r²SCAN+rVV10 run on ZrCp(NMe2)3 adsorbed on bare CoSi2(111), ending in a Si-Co-Si trilayer, coverage 0.91 per nm², intact (remark: partly dissociated, with a bond stretched by over 18%) finished: min. d(Zr–Co), adsorbate Zr to surface Co = 3.22 Å, largest change in Zr-C bond length on adsorption = 1.736 Å, largest change in Zr-N bond length on adsorption = 0.255 Å, largest change in C–C bond distance upon adsorption = -0.039 Å
r²SCAN+rVV10//rev-vdW-DF2 run on H2O2* + Cl* → OOH* + HCl* on Co(0001) (remark: the same calculation in rev-vdW-DF2 missed its lab check; only an estimate, as no saddle converged; a reactant or product has no intact minimum) finished: E_TS − E_IS, with the reactants adsorbed separately as the initial state = 1.27 eV
optB88-vdW//rev-vdW-DF2 run on reaction Pt(CH3)3(Cp)* → Pt(CH3)2(Cp)* + CH3* on Si-terminated PtSi(011) (axes b < a < c) precovered with 17.7 Pt per nm², cell cross-section 1.58 nm^2 (remark: the same calculation in rev-vdW-DF2 missed its lab check on clean surfaces' barriers; the barrier may be far too high, as the path may not begin at the reactant's lowest pose; it binds differently on the clean surface) finished: TS energy shift, covered minus clean surface, gas-referenced = -0.50 eV
HSE06 ΔSCF on r²SCAN+rVV10 geometries run on (-111)-oriented monoclinic ZrO2 after surface hydroxylation (4.5 × 10¹⁴ OH/cm² in bridging sites), Cl atom (bonded to Ta) of intact adsorbed TaCl5, areal coverage of 0.75 per square nanometer (remark: not checked against measurements; a bond of the surface opens) finished: Cl 2p3/2 BE shift from the 5-atom average of Cl bonded to Ta in gas-phase TaCl5 = -3.05 eV
r²SCAN+rVV10 run on Sc_ad on free-standing ML 2H-MoSe2 (remark: the same atoms are lower as another defect; such values missed their lab check) finished: (+/0) donor level above the valence band = 1.04 eV, (+/0) donor level below the conduction band = 0.53 eV, (+1/0) charge transition level relative to the vacuum level = -4.54 eV, (0/−) acceptor level above the valence band = 1.74 eV, (0/−) acceptor level below the conduction band = -0.17 eV, (0/-1) charge transition level relative to the vacuum level = -3.84 eV
r²SCAN run on amorphous Ga-Zn oxide (Ga:Zn = 1:5), Ga atom (with a share of the trapped electrons; neighbours O at 1.89, 1.90 and 1.91 Å; nearest metal Zn at 2.59 Å; 1.6 Å from the defect) at an O vacancy with one H 2.5 Å away (charge -1; as H on metal; the missing O was bonded to 1 Ga and 3 Zn; the metals nearest to the vacant site are Ga at 1.6 Å, Zn at 1.6 Å, Zn at 1.7 Å, Zn at 2.5 Å and Ga at 3.2 Å) (remark: not checked against measurements; a learned potential made the glass; metals trap two of the electrons, and in HSE06 such forms are almost never as stable as charge +1; without the cell's charged background, about 0.2 eV higher per unit of positive charge; with the core hole its sign may differ) finished: Ga 1s binding energy shift without final-state effects, relative to the Ga average in the defect-free film = 0.32 eV, Ga 1s binding energy shift in the initial-state approximation, relative to the same atom without the defect = 0.08 eV
r²SCAN ΔSCF on r²SCAN+rVV10 geometries run on pristine MgO (100) facet, C atom (bonded to H, O and 2 C) of intact adsorbed AlMe2(OiPr), areal coverage of 0.71 per square nanometer (remark: its lab check passed, but had no case like this) finished: C 1s core ionization energy (relative to the vacuum level of the surface with no adsorbate, calibrated using one experimental peak) = 290.98 eV
r²SCAN ΔSCF on r²SCAN+rVV10 geometries run on amorphous HfO2 bearing 6.7 fluorine atoms per square nanometer, surface Hf atom (bonded to 4 O and 2 F, and to O of the adsorbate; 3.3 Å below the adsorbate-free surface's top heavy atom) beside intact adsorbed hexafluoroacetylacetone (enol), areal coverage of 0.84 per square nanometer (remark: its lab check passed, but had no case like this; one small patch, and a learned potential made the glass; the surface is metastable, as it has a lower form; a bond of the surface opens; less sure for a transition metal in a compound) finished: Hf 4f7/2 chemical shift referenced to the substrate's own Hf 4f7/2 line = 0.91 eV, initial-state contribution to the substrate-referenced hafnium 4f7/2 binding-energy shift = 0.80 eV, Hf 4f7/2 XPS shift due to final-state effects, measured from the substrate's own peak = 0.11 eV
LAK on r²SCAN geometries run on a-InGaZnO (In:Ga:Zn = 1:4:1), Ga atom (bonded to 4 O; 2.54 Å from the defect) at interstitial H (charge -1; as a hydroxyl; nearest metals Ga at 2.5 Å, Zn at 2.5 Å, Ga at 2.5 Å, Ga at 2.5 Å and Ga at 2.7 Å) (remark: such values missed their lab check; a learned potential made the glass; metals trap two of the electrons, and in HSE06 such forms are almost never as stable as charge +1; includes a lasting rearrangement of the glass) finished: NQCC C_Q for Ga-71 = 14.0 MHz
HSE06 on r²SCAN geometries run on GaAs in F-43m, ordered alloy with Se on 1 of 8 As sites, neutral Ga8As7Se cell of symmetry F-43m, in tension along [111], other stresses relaxed (remark: not checked against measurements; a rough estimate, from a coarse k-mesh; earlier instabilities weren't tested) finished: theoretical tensile strength (estimated at the strain of the r2SCAN stress peak) = 9.87 GPa
HSE06 on r²SCAN geometries run on amorphous In-Zn oxide (In:Zn = 1:2), In atom (bonded to 5 O; to 4 O without the defect; 2.98 Å from the defect) at an O vacancy holding one H (charge +1; as H on metal; the missing O was bonded to 1 In and 3 Zn; nearest metals Zn at 1.9 Å, Zn at 1.9 Å, In at 2.4 Å, Zn at 2.8 Å and In at 3.0 Å) (remark: such values missed their lab check, which had only other elements; a learned potential made the glass; includes a lasting rearrangement of the glass) finished: ¹¹⁵In quadrupolar coupling constant C_Q = -300 MHz
r²SCAN+rVV10 run on α-cristobalite SiO2(101) surface with a single-silanol density of 4.9 nm⁻², reaction O-V(NMe2)3* + H2O → O-V(NMe2)2(OH)* + HNMe2 (co-reactant's ligand exchange; following O-H* + V(NMe2)4 → O-V(NMe2)3* + HNMe2; the grafted V is bonded to one O of the surface), periodic surface cell, 1.63 nm² (remark: the reference surface isn't in its lowest form; the reference surface relaxed to a lower form) finished: d_V-O (new bond, final state) = 1.88 Å, d_H-O (new bond, final state) = 0.98 Å
r²SCAN with semicore states run on amorphous ternary oxide containing indium and zinc in a mole ratio of 1 to 1, In atom (bonded to 6 O at 2.13 to 2.32 Å), melt-quench model no. 6, without defects (remark: such values missed their lab check, which had only other elements; a learned potential made the glass) finished: ¹¹⁵In quadrupolar coupling constant C_Q = 245 MHz
harmonic transition-state theory on optB88-vdW//rev-vdW-DF2 run on Al(CH3)3Br* + ZrBr3* → Al(CH3)2Br* + Zr(CH3)Br3* over Al-terminated ZrAl3(110) in the D0_23 structure (remark: the same calculation in rev-vdW-DF2 missed its lab check on barriers; the saddle is only one stage's, and another may be higher; DFT didn't follow the whole path) finished: 200 °C forward rate constant per site at unit coverages, log10(k/s⁻¹) = 9.1, 300 °C forward rate constant per site at unit coverages, log10(k/s⁻¹) = 9.5, 400 °C forward rate constant per site at unit coverages, log10(k/s⁻¹) = 9.7, log10 of the reverse rate coefficient in s⁻¹ per surface site at 300 °C, for unit coverages of the reacting species = 3.8
TASK run on C on O's site near the interface of amorphous SiO2 on amorphous InGaZnO4, 4.0 Å into the amorphous InGaZnO4 from interface 1 (remark: one site in one model; one charge is only metastable; the glass itself may hold the carrier; includes a wider rearrangement of the stack; an unsure charge correction; the same calculation in HSE06 missed its lab check) finished: thermodynamic charge-state transition energy (+6/+5) measured from the valence band top of amorphous InGaZnO4 = 3.15 eV, thermodynamic charge-state transition energy (+5/+4) measured from the valence band top of amorphous InGaZnO4 = -0.14 eV
HSE run on monoclinic gallium sesquioxide, oxygen-site sulfur paired with gallium-site magnesium (S(O)–Mg(Ga)), charge 0, spin 1/2, on the O site with 3 Ga at a mean 1.91 Å and the Ga site with 6 O at a mean 2.00 Å, about C1 symmetry, nucleus: Ga with 6 O at 1.92 to 2.07 Å, 3.19 Å from the atom with the most spin (remark: this charge is never the stable one; the isotropic part lacks core polarization) finished: gallium-69 contact hyperfine constant = -22.1 MHz, axial hyperfine coupling constant b of ⁶⁹Ga (with A∥ = a + 2b) = -0.40 MHz
HSE run on cubic Y2O3 in Ia-3, Sb on Y's site, in its lowest form at each charge (remark: not checked against measurements) finished: CTL (+2/0) referenced to the valence band edge, cell volume changed hydrostatically by -1.5% = 3.256 eV, CTL (+2/0) referenced to the valence band edge, cell volume changed hydrostatically by +1.5% = 3.100 eV, ε(+2/0) − E_VBM at -2% (001) biaxial strain, lowest-energy orientation = 3.244 eV, ε(+2/0) − E_VBM at +2% (001) biaxial strain, lowest-energy orientation = 3.011 eV, ε(+2/0) − E_VBM for the lowest-energy orientation under [110] uniaxial stress at -1% strain = 3.198 eV, ε(+2/0) − E_VBM for the lowest-energy orientation under [110] uniaxial stress at +1% strain = 3.152 eV
RPBE//rev-vdW-DF2 run on SiH3SiH2 adsorbed on Ir(211) precovered with 1.6 hfac per nm², 1.82 nm² cell, hfac: hexafluoroacetylacetonate (remark: the same calculation in rev-vdW-DF2 missed its lab check on clean surfaces; a bond is so stretched that an adsorbate may be little more than its pieces) finished: formation energy ΔE_f with respect to gaseous SiH4 and H2 = -1.29 eV
r²SCAN molecular dynamics run on originally bare β-Si3N4(10-10) where 2 N were replaced by 3 O at 0.8 per nm², recoil ejection of O from the surface, 1.32 nm² slab at 0 K, outermost O with 2 bonds to substrate Si, launched at 9.445 eV along the outward normal, single run finished: pull-back force on O at 5.27 fs = 6.75 eV/Å, pull-back force on O at 11.93 fs = 6.01 eV/Å, pull-back force on O at 21.81 fs = 2.42 eV/Å, pull-back force on O at 33.72 fs = 1.03 eV/Å, pull-back force on O at 53.19 fs = 0.43 eV/Å, pull-back force on O at 75.65 fs = 0.22 eV/Å
HSE run on As on Si's site near the interface of SiO2 on Si0.75Ge0.25(001) strained to Si, 1.2 Å from interface 1 in a-SiO2, coordinated by 4 O (remark: one site in one model) finished: M_tot (spin) for charge state 0 = 1 μ_B, shortest bond length of the As atom, to O, charge state 0 = 1.765 Å, q_IAO(As), charge state 0 = 1.34 e, Hirshfeld spin moment of the Si atom carrying the most spin, charge state 0 = 0.49 μ_B
PBEsol on r²SCAN+rVV10 geometries run on polar o-phase (Pca21) Hf0.5Zr0.5O2(001) with RhAl(110) top and bottom contacts shorted together, 8 cation planes in the ordered alloy film, lattice mismatch taken up by straining the CsCl-type RhAl, sharp-interface monodomain model, polarization relative to the cubic fluorite parent (remark: the same calculation in HSE06 missed its lab check) finished: electron SBH at the interface on the head side of the polarization vector = 1.93 eV
LDA on r²SCAN+rVV10 geometries run on wurtzite-phase Al0.67Sc0.33N(0001) layer between two molybdenum (110) contacts held at the same potential, 8 cation planes thick, ordered alloy with zigzag chains of the rarer cation, bcc Mo strained to fit the film, single domain, with Si in place of all the outermost cations at its top interface (remark: not checked against measurements; an interface reacted) finished: difference in average electron barrier height of the two interfaces (polarization up minus down) = 0.45 eV, E_up − E_down per unit area = -0.36 J/m²
ωB97M-V//r²SCAN+rVV10 run on GaMe3 adsorbed on zinc-blende ZnS(110), with one H2S for each top Zn, a third of them split into SH and H, undissociated, 0.82 molecules/nm² (remark: not checked against measurements) finished: E_ad (negative values indicate attraction to the surface) = -0.81 eV
LAK on r²SCAN geometries run on amorphous In-Ga oxide (In:Ga = 2:1), In atom (bonded to 6 O; 3.94 Å from the defect) at an O vacancy holding one H (charge -1; as H on metal; the missing O was bonded to 4 In; nearest metals In at 2.0 Å, In at 2.2 Å, In at 2.4 Å, In at 2.6 Å and Ga at 3.4 Å) (remark: such values missed their lab check, which had only other elements; a learned potential made the glass; it may ionize in a larger cell; metals trap two of the electrons, and in HSE06 such forms are almost never as stable as charge +1; includes a lasting rearrangement of the glass) finished: ¹¹⁵In quadrupolar coupling constant C_Q = -206 MHz
r²SCAN run on Ta diffusion along the Σ3 (111)[1-10] symmetric tilt grain boundary in fcc Cu (remark: this method missed its lab check) finished: activation enthalpy of diffusion in the [1-10] direction, including any defect formation enthalpy = 1.82 eV, activation enthalpy of diffusion in the [11-2] direction, including any defect formation enthalpy = 1.82 eV, activation energy in the easiest direction minus the bulk value = -0.07 eV, difference between grain-boundary and bulk activation energies plus segregation energy (lowest-barrier direction) = -0.08 eV
transition-state theory on RPBE with PBEsol's prefactor run on Au/V(110), single adatom at a close-packed step (remark: the same calculation in r2SCAN+rVV10 missed its lab check on barriers; the program warned about an electronic state) finished: per-path rate constant for interlayer hopping down the step at 25 °C = 5200 s⁻¹, per-path rate constant for interlayer hopping down the step at 100 °C = 250000 s⁻¹, per-path rate constant for interlayer hopping down the step at 250 °C = 2.1e+07 s⁻¹, per-path rate constant for interlayer hopping down the step at 400 °C = 2.5e+08 s⁻¹
HSE06-D3(BJ)//r²SCAN+rVV10 run on fluorinated anatase TiO2(101) surface bearing 10.3 F per nm², reaction Ti(HCOO)3* + F* → Ti vacancy + TiF(HCOO)3(g) at a top Ti atom (originally bonded to 4 O and 2 F), 1.16 nm^2 surface supercell (remark: not checked against measurements) finished: desorption energy (E_des) of the etch product = 3.56 eV
r²SCAN+rVV10 run on perovskite CaTiO3 supercell of 8 formula units with 1 Ti replaced by Mg and another 1 by W, most stable configuration found, fully relaxed cell, P1 symmetry (remark: not checked against measurements) finished: ⟨Mg–X⟩ bond length = 2.042 Å, shortest Mg–X bond (X = any bonded atom) = 2.016 Å, CN_eff(Mg) = 6, max. Mg displacement from ideal site = 0.01 Å, max. O displacement from ideal site = 0.52 Å
r²SCAN+rVV10 run on glassy CaMgSi2O6, one N2 molecule, most stable site in a single supercell, center 2.45 Å from the nearest unperturbed host atom, shortest guest–host distance d(N–O) = 2.63 Å, static (remark: a learned potential made the glass) finished: highest harmonic frequency from the guest-only partial Hessian = 2470 cm-1, rigid-host harmonic frequency ω of guest mode 2 (in descending order of frequency) = 240 cm-1, 3rd highest harmonic normal-mode frequency of the gas species with the glass network fixed = 230 cm-1, 4th highest harmonic frequency of the guest (host atoms fixed) = 170 cm-1, 5th highest harmonic frequency of the guest (host atoms fixed) = 120 cm-1, 6th highest harmonic frequency of the guest (host atoms fixed) = 90 cm-1
r²SCAN on HSE06 geometries run on C in Fd-3m, Si on C's site next to interstitial C, charge +1, spin 1/2, about Cs symmetry, nucleus: C with 3 C at 1.30 to 1.44 Å, part of the defect and with the most spin finished: local spin population from Voronoi analysis = 0.597 electrons
r²SCAN run on non-crystalline In2O3, O atom (bonded to 3 In; 3.20 Å from the defect) at an O vacancy (charge +2; the missing O was bonded to 3 In; nearest metals In at 2.3 Å, In at 2.4 Å, In at 3.3 Å, In at 3.4 Å and In at 4.0 Å) (remark: not checked against measurements; a learned potential made the glass; includes a lasting rearrangement of the glass; without the cell's charged background, about 0.2 eV higher per unit of positive charge; with the core hole its sign may differ) finished: O 1s binding energy shift without final-state effects, relative to the O average in the defect-free film = -0.06 eV, O 1s binding energy shift in the initial-state approximation, relative to the same atom without the defect = -0.28 eV
r²SCAN-D4//ωB97X-D3(BJ) run on the reactant complex of the gas-phase ligand exchange GeH(CH3)3 + Al(CH3)3 → Ge(CH3)4 + AlH(CH3)2, singlet (remark: not checked against measurements) finished: H(298 K) − ΣH(free reactants, 298 K) = -30.8 kJ mol⁻¹